When MgSnS2 (P4/mmm) (on the lattice of MgSnSe2) is calculated with MACE-MPA-0 (machine-learned potential), the Voigt–Reuss–Hill shear modulus is 18.10 GPa, the VRH-averaged elastic modulus E is 46.21 GPa, the single-crystal elastic constant C11 is 60.18 GPa, the single-crystal elastic constant C12 is 18.07 GPa, the single-crystal elastic constant C13 is 25.74 GPa and the single-crystal elastic constant C33 is 50.64 GPa.

When Li<sub>5</sub>F<sub>3</sub>Cl<sub>2</sub> (R-3m, no. 166) (under 6 GPa pressure) is calculated with r²SCAN, the average electron effective mass is 0.77 mₑ.

When ordered Sc<sub>0.8</sub>Al<sub>0.2</sub>N (R-3m, no. 166) (uniaxial strain ∥ [0001]: -1.2%) is calculated with PET-MAD-S 1.6 (machine-learned potential), the average volume per atom is 11 Å^3/atom.

We ran PBE on a 2D sheet of ordered WSe<sub>1.5</sub>Te<sub>0.5</sub> and found that its a is 3.375 Å, its lattice parameter b is 5.834 Å, its average distance from each atom to its closest neighbor is 2.577 Å, its height difference Δz between the highest and lowest atoms is 3.566 Å, its shortest W nearest-neighbour distance is 2.542 Å and its maximum distance from W to its first-shell neighbors is 2.727 Å.

We ran WC on Cd<sub>3</sub>SeTe<sub>2</sub> (Imm2, no. 44) (-1.5% (010) biaxial strain) and found that its hole conductivity effective mass (directional harmonic mean) is 0.140 mₑ, its strain energy per atom is 2.901 meV/atom and its half-trace of the in-plane stress tensor (compression negative) is -0.955 GPa.

When fcc Ca (Fm-3m, no. 225) (uniaxial strain ∥ [001]: -3%) is calculated with RPBE, the electronic DOS in a window of about ±0.2 eV centered on the Fermi energy is 1.311 states/eV per atom, the strain energy per atom is 0.870 meV/atom and the σ (uniaxial, tension positive) is -0.200 GPa.

We ran PET-MAD-S 1.6+D3(BJ) (machine-learned potential) on Bi<sub>3</sub>Te<sub>2</sub>Se (P3m1, no. 156) and found that its B<sub>0</sub> is 31 GPa.

When Hg2SeTe (P-4m2) (on the lattice of Cd2SeTe) is calculated with PBEsol, the B<sub>0</sub> is 51 GPa.

Measurements on AlTaO4 (alumotantite, Pbcn) find a density of 7.47 g/cm³. We ran PBE on AlTaO<sub>4</sub> (I-4m2, no. 119) and found that its a is 3.838 Å, its c is 9.586 Å, its density is 6.394 g/cm3, its average distance from each atom to its closest neighbor is 1.951 Å, its shortest O nearest-neighbour distance is 1.938 Å and its maximum distance from O to its first-shell neighbors is 2.007 Å.

When Ta<sub>2</sub>VNbO<sub>10</sub> (Amm2, no. 38) is calculated with MS2 (remark: doubtful), the hole conductivity effective mass (directional harmonic mean) is 4.103 mₑ.

We ran r²SCAN on Nb3V2CN4 (Amm2) (+1.5% biaxial strain in the (010) plane) and found that its electronic DOS in a window of about ±0.2 eV centered on the Fermi energy is 0.405 states/eV per atom, its strain energy per atom is 9.492 meV/atom and its half-trace of the in-plane stress tensor (compression negative) is 10.14 GPa.

We ran PBE on Sr<sub>2</sub>HfTiO<sub>6</sub> (Fm-3m, no. 225) (uniaxial ε_[001] = -3.6%, ε<sub>⊥</sub> = 0) and found that its strain energy per atom is 20.33 meV/atom and its σ (uniaxial, tension positive) is -14.26 GPa.

When ordered ZnS<sub>0.6</sub>Se<sub>0.4</sub> (R3m, no. 160) (+3% (10-10) biaxial strain) is calculated with LDA, the c is 48.42 Å, the density is 4.694 g/cm3, the average distance from each atom to its closest neighbor is 2.351 Å, the shortest Se nearest-neighbour distance is 2.396 Å, the maximum distance from Se to its first-shell neighbors is 2.462 Å and the out-of-plane strain normal to (10-10) is -2.425 %.

When Cd<sub>2</sub>Zn<sub>3</sub>Se<sub>4</sub>Te (Imm2, no. 44) (+1.5% (001) biaxial strain) is calculated with PBE, the a is 4.292 Å, the lattice parameter b is 4.312 Å, the c is 29.64 Å, the density is 5.232 g/cm3, the average distance from each atom to its closest neighbor is 2.585 Å and the shortest Cd nearest-neighbour distance is 2.677 Å.

When GeSi<sub>2</sub> (C2/m, no. 12) (-1.5% (001) biaxial strain) is calculated with PBEsol, the a is 19.95 Å, the lattice parameter b is 3.841 Å, the c is 6.786 Å, the density is 3.480 g/cm3, the average distance from each atom to its closest neighbor is 2.353 Å and the shortest Ge nearest-neighbour distance is 2.379 Å.

When ZrGeSi (F222, no. 22) is calculated with PBEsol, the formation energy is -0.6 eV/atom.